Calculated properties

HISS gives defect complex of an oxygen vacancy and an added sulfur atom near the a-HfO2/a-InGa3Zn2O8 heterointerface (0.2 Å from interface 1 on the amorphous HfO2 side) (remark: one site in one model; includes a wider rearrangement of the stack; a lower structure may be missing; the passivant doesn't stay bonded at the defect; an unsure charge correction; not checked against measurements) a ΔEr of passivation with orthorhombic S8 as source (ΔEr < 0 exothermic), EF = midgap of a-InGa3Zn2O8 of -4.61 eV and an energy change on passivating with H2S and liberating H2 (negative if exothermic), EF at mid-gap of amorphous InGa3Zn2O8 of -4.11 eV.